Q: What does DFT-HSE06 give for TlTbMgBr6 (P-31c) (remark: 4f levels left out)?
A: The calculated minimum direct energy gap is 4.47 eV, the calculated band gap with SOC is 4.34 eV and the calculated smallest direct gap including spin–orbit coupling (SOC) is 4.34 eV.

Q: What does DFT-HSE06 give for C14H10O4S2 (C2/c)?
A: The calculated minimum direct energy gap is 3.25 eV and the calculated band gap with SOC is 3.25 eV.